When Ti substituting for Si at the Σ3 (112)[1-10] symmetric tilt boundary in fluorite CoSi<sub>2</sub> (most stable solute configuration, Γ = 1/1.04 atoms/nm²) is calculated with r2SCAN, the shortest Ti-Co distance from the solute is 2.34 Å, the shortest Ti-Si distance from the solute is 2.48 Å, the Bader charge of the Ti solute is 1.41 e and the Voronoi volume of the Ti solute is 13.9 Å³.